Calculated properties

monoclinic Ni8CoFe2 (No. 12) | r²SCAN | ρ: 9.00 g/cm^3 | energy above the convex hull of competing phases: 33 meV per atom | atomization energy per atom: 4.71 eV/atom | density of states at the Fermi level: 0.80 per eV per atom
monoclinic Cu5S2Cl3 (No. 8) | r²SCAN | ρ: 4.31 g/cm^3 | energy above the convex hull of competing phases: 12 meV per atom | atomization energy per atom: 3.41 eV/atom | density of states at the Fermi level: 0.66 per eV per atom
rhombohedral Al4GaB6 (No. 166) | LDA | ρ: 3.77 g/cm^3 | energy above the convex hull of competing phases: 25 meV per atom | density of states at the Fermi level: 0.19 per eV per atom
tetragonal Sn2Ag2Ba (No. 139) | r²SCAN | ρ: 7.24 g/cm^3 | energy above the convex hull of competing phases: -12 meV per atom | atomization energy per atom: 3.27 eV/atom | density of states at the Fermi level: 0.34 per eV per atom; vs experiment: density = 7.47 g/cm³ (ThCr2Si2 type, X-ray density, X-ray diffraction)
monoclinic AuIr9Zr10Ge2Sb8 (No. 8) | r2SCAN+rVV10 | ρ: 10.57 g/cm^3 | energy above the convex hull of competing phases: 16 meV per atom | atomization energy per atom: 6.44 eV/atom
CuAu3Ga4Te8 (P-4) | r2SCAN+rVV10 | ρ: 7.02 g/cm^3 | atomization energy per atom: 3.23 eV/atom
cubic AgCsSiTe3 (No. 198) | r²SCAN | ρ: 4.59 g/cm^3 | energy above the convex hull of competing phases: 67 meV per atom | atomization energy per atom: 2.95 eV/atom
tetragonal Th4GeSi (No. 97) | r²SCAN | ρ: 10.30 g/cm^3 | energy above the convex hull of competing phases: 9 meV per atom | atomization energy per atom: 5.98 eV/atom | density of states at the Fermi level: 0.61 per eV per atom
trigonal PbCsSb (No. 156) | r2SCAN+rVV10 | ρ: 6.08 g/cm^3 | energy above the convex hull of competing phases: 19 meV per atom | atomization energy per atom: 2.67 eV/atom
cubic Al4Na4Ge12Si7 (No. 218) | r²SCAN | ρ: 3.54 g/cm^3 | atomization energy per atom: 3.65 eV/atom
half-Heusler IrNbGe | r²SCAN | ρ: 11.07 g/cm^3 | energy above the convex hull of competing phases: -200 meV per atom | atomization energy per atom: 6.54 eV/atom
monoclinic Cr12O17S (No. 5) | r2SCAN+U | ρ: 5.10 g/cm^3 | energy above the convex hull of competing phases: 61 meV per atom
Sr2Hf2Ta3Fe4Sb5S2 (I-4m2) | r²SCAN | ρ: 8.91 g/cm^3 | atomization energy per atom: 5.02 eV/atom | density of states at the Fermi level: 0.058 per eV per atom
trigonal SnGeSiO6 (No. 149) | r²SCAN | ρ: 6.06 g/cm^3 | energy above the convex hull of competing phases: 63 meV per atom | atomization energy per atom: 5.38 eV/atom
monoclinic Zn2Mg2SrBaP4 (No. 11) | r2SCAN+rVV10 | ρ: 3.99 g/cm^3 | energy above the convex hull of competing phases: 51 meV per atom | atomization energy per atom: 3.49 eV/atom
HgZnSi2As4 (I-4) | r²SCAN | ρ: 5.69 g/cm^3 | atomization energy per atom: 3.00 eV/atom
monoclinic chromium(III) tantalate (CrTaO4) (No. 13) | r2SCAN+U | ρ: 7.69 g/cm^3 | energy above the convex hull of competing phases: -26 meV per atom
NaTlBi2 (P-3m1) | r2SCAN+rVV10 | ρ: 8.07 g/cm^3 | energy above the convex hull of competing phases: 115 meV per atom | atomization energy per atom: 2.23 eV/atom | density of states at the Fermi level: 0.172 per eV per atom
KSr2As (R-3m) | r2SCAN+rVV10 | ρ: 2.35 g/cm^3 | energy above the convex hull of competing phases: 100 meV per atom | atomization energy per atom: 2.73 eV/atom | density of states at the Fermi level: 0.50 per eV per atom
rhombohedral HfAl2Mn2ON4 (No. 160) | r²SCAN | ρ: 5.94 g/cm^3 | atomization energy per atom: 5.75 eV/atom
trigonal PtYAsO6 (No. 149) | r²SCAN | ρ: 7.08 g/cm^3 | energy above the convex hull of competing phases: 52 meV per atom | atomization energy per atom: 5.21 eV/atom
trigonal La3Tl2KSe6 (No. 164) | r²SCAN | ρ: 5.71 g/cm^3 | energy above the convex hull of competing phases: 0 meV per atom | atomization energy per atom: 4.48 eV/atom
rhombohedral tantalum(IV) selenide (TaSe2) (No. 166) | optB86b-vdW | ρ: 7.89 g/cm^3 | density of states at the Fermi level: 0.53 per eV per atom; vs experiment: density = 8.593 g/cm³ (CdCl2 type, powder, X-ray density)
tetragonal Ga2Co (No. 123) | r²SCAN | ρ: 7.52 g/cm^3 | energy above the convex hull of competing phases: -16 meV per atom | atomization energy per atom: 3.67 eV/atom | density of states at the Fermi level: 0.52 per eV per atom